DFT results

Crystal  Symmetry  Method  Mean atomic volume [Å3/atom]
Y5Se7  C2/m  r²SCAN  26.0